DFT results

free-standing (10-10)-cut membrane of corundum-structured Al2O3 (R-3c) comprising 8 cationic layers, indexed on a 4.8 × 4.8 × 13.0 Å cell, 2×1 cell, bare, doped with 1 Y for Al per 123 Å² cell, dopants in the outermost cation layer by PBEsol on r2SCAN+rVV10 geometries (remark: the same calculation in r2SCAN+rVV10 missed its lab check) => segregation energy from the film's middle (negative if favorable) -1.866 eV per Y
free-standing (101) slab of tetragonal (P42/nmc) ZrO2 with 6 cation layers, indices referred to a 3.6 × 3.6 × 5.2 Å cell, clean surfaces, 2 Y substituting for Zr and 1 O vacancy per 45 Å² surface cell, dopants in the second cation layer from the surface by PBEsol on r2SCAN+rVV10 geometries (remark: the same calculation in r2SCAN+rVV10 missed its lab check; the doped film is only metastable with the dopants in the middle) => segregation energy from the film's middle (negative if favorable) -0.404 eV per Y
free-standing (101) slab of tetragonal (P42/nmc) HfO2 with 6 cation layers, indices referred to a 3.6 × 3.6 × 5.2 Å cell, clean surfaces, 2 Y substituting for Hf and 1 O vacancy per 45 Å² surface cell, dopants in the top cation layer by r2SCAN+rVV10 (remark: this method missed its lab check; the doped film is only metastable; the doped film is only metastable with the dopants in the middle) => segregation energy from the film's middle (negative if favorable) -0.721 eV per Y
slab model of the monoclinic Hf0.5Zr0.5O2 (-111) surface (P21/c, free-standing, 6 cation layers), Hf and Zr in alternate planes, bare, doped with 2 Y for Hf and 1 O vacancy per 44 Å² cell, dopants in the outermost cation layer by r2SCAN on r2SCAN+rVV10 geometries (remark: the same calculation in r2SCAN+rVV10 missed its lab check) => segregation energy from the film's middle (negative if favorable) -1.085 eV per Y